First-principles data

Calculations on SiHCl3* → SiCl3* + H* on Mo3Si(110), Si-terminated, 3.7 PF3 nm⁻² precoverage (1.35 nm² surface supercell) with rev-vdW-DF2 yield a r(Si···H) of the scissile bond in the transition structure of 1.65 Å, a ν_imag of the transition state (magnitude, slab frozen) of 131 cm^-1, a net charge on the adsorbate at the saddle point (Bader partitioning) of -0.13 e and a ZPVE correction to the forward barrier height of -0.05 eV.